Calculated properties

crystal  system  method  remark  ⁶³Cu anisotropic hyperfine constant b (A∥ = a + 2b) [MHz]
monoclinic hafnia  C–Cu defect pair (C_O–Cu_i), charge 0, spin 1/2, on the O site with 4 Hf at a mean 2.20 Å, about C1 symmetry, nucleus: Cu with 1 C at 1.87 Å, 2 O at 1.91 to 1.98 Å and 3 Hf at 2.59 to 2.72 Å, part of the defect, 1.87 Å from the atom with the most spin  DD-PBE0 on HSE06 geometries  transition-metal guests' couplings missed their lab check; the orbital term is left out, and may be large  -48.4